Simulation summary

La₂AuAs (space group Cmcm, #63) by r²SCAN+rVV10 -> shear modulus 24.5 GPa, Young's modulus 65.6 GPa, Poisson ratio 0.34, density 7.99 g/cm³, hydrostatic bulk modulus 66.0 GPa, universal anisotropy index 2.1
CH₄Co₂O₇P₂ (space group C2/c, #15) by r²SCAN+rVV10 -> shear modulus 33.2 GPa, Young's modulus 87.7 GPa, Poisson ratio 0.32, density 3.14 g/cm³, hydrostatic bulk modulus 81.2 GPa, universal anisotropy index 0.40
ZrFe₂P₂ (space group I4/mmm, #139) by r2SCAN -> shear modulus 133 GPa, Young's modulus 328 GPa, Poisson ratio 0.23, density 6.98 g/cm³, hydrostatic bulk modulus 203 GPa, universal anisotropy index 0.07
AgPt(SO4)2 (space group C2/m) by r2SCAN -> shear modulus 21.3 GPa, Young's modulus 56.0 GPa, Poisson ratio 0.31, density 5.21 g/cm³, hydrostatic bulk modulus 39.6 GPa, universal anisotropy index 2.8
CuCoTiS₄ (space group Imma, #74) by r2SCAN -> shear modulus 44.7 GPa, Young's modulus 118 GPa, Poisson ratio 0.32, density 4.29 g/cm³, hydrostatic bulk modulus 108 GPa, universal anisotropy index 0.11
BaMgB₂O₅ (space group P2₁/c, #14) by r2SCAN -> shear modulus 30.0 GPa, Young's modulus 79.3 GPa, Poisson ratio 0.32, density 3.95 g/cm³, hydrostatic bulk modulus 66.2 GPa, universal anisotropy index 3.8
Ag2InGaSe4 (space group I-4) by r²SCAN+rVV10 -> shear modulus 13.4 GPa, Young's modulus 37.3 GPa, Poisson ratio 0.39, density 5.71 g/cm³, hydrostatic bulk modulus 56.0 GPa, universal anisotropy index 0.72
V₄Cr₃Ir (space group P4/mmm, #123) by r2SCAN -> shear modulus 107 GPa, Young's modulus 263 GPa, Poisson ratio 0.23, density 8.85 g/cm³, hydrostatic bulk modulus 163 GPa, universal anisotropy index 0.33